DFT results

Within PBE, GdYO2 (R3m) (+2% (0001) biaxial strain, out-of-plane dimension fixed) is found to have a Fermi-surface average of v_F of 1.583 10⁵ m/s, a maximum local spin moment of 6.894 μB, an energy difference ΔE with respect to the unstrained lattice of 8.709 meV/atom and an average of the two in-plane principal stresses (tension taken as positive) of 4.225 GPa.